With DFT (r2SCAN), we obtain for a neutral vacancy on the P sublattice (V_P) in CsRbAuP in P21/m, #11 (32-atom supercell, referenced to the pure elements) an E_form of 2.96 eV.
With r2SCAN+SOC, we obtain for neutral Al on the Sb site (Al_Sb) (site 2 of 4) in In2AlAsSb2 in P3m1, #156 (36-atom supercell, referenced to the pure elements) (remark: doubtful: it includes the strain energy of another functional's geometry) an E_form of 1.69 eV.
With mBEEF, we obtain for a neutral Li interstitial in Cs3MnH5 in I4/mcm (36-atom cell, from the pure elements) (remark: doubtful: it includes the strain energy of another functional's geometry) an E_form of 0.99 eV.
With hybrid DFT (HSE06), we obtain for a neutral vacancy on the Ge sublattice (V_Ge) (site 9 of 11) in ordered Sn0.25Ge0.6875Si0.0625 in P3m1, #156 (48-atom supercell, referenced to the pure elements) (remark: doubtful: it includes the strain energy of another functional's geometry) an E_form of 1.65 eV.
With hybrid DFT (HSE06), we obtain for neutral Mg on the In site (Mg_In) (8-fold site) in Mg2RhIn3 in Pmma, #51 (24-atom supercell, referenced to the pure elements) (remark: doubtful: it includes the strain energy of another functional's geometry) an E_form of 0.31 eV.
With DFT (LDA), we obtain for a neutral As-on-P antisite (site 2 of 3) in InGa6P3As4 in R3m (42-atom cell, from the pure elements) (remark: doubtful: it includes the strain energy of another functional's geometry) an E_form of 0.18 eV.
With DFT-PBEsol, we obtain for a neutral Ge vacancy (site 1 of 2) in a sheet of SnGeSe2 (32-atom cell, from the pure elements) (remark: doubtful) an E_form of 1.17 eV.
Calculations on a neutral native Sr interstitial (Sr_i) in SrPtAl6 in P4/mmm, #123 (32-atom supercell, referenced to the pure elements) with revTPSS (remark: doubtful: it includes the strain energy of another functional's geometry) yield an E_form of 2.29 eV.
Calculations on neutral Ga on the Sc site (Ga_Sc) (17-fold site) in Sc3Cu6Ga5 in C2/m, #12 (28-atom supercell, referenced to the pure elements) with hybrid DFT (HSE06) (remark: doubtful: it includes the strain energy of another functional's geometry) yield an E_form of 2.41 eV.
Calculations on a neutral Ag interstitial in CsAg3Br6 in P1 (30-atom cell, from the pure elements) with DFT-PBEsol yield an E_form of -0.44 eV.
With hybrid DFT (HSE06), we obtain for a neutral vacancy on the Sc sublattice (V_Sc) in MgSc2In in Pmmm, #47 (32-atom supercell, referenced to the pure elements) (remark: doubtful: it includes the strain energy of another functional's geometry) an E_form of 1.72 eV.
Calculations on a neutral N vacancy (site 4 of 5) in InGa5N5As in Cm (36-atom cell, from the pure elements) with PET-OMat-S (machine-learned potential) yield an E_form of 1.13 eV.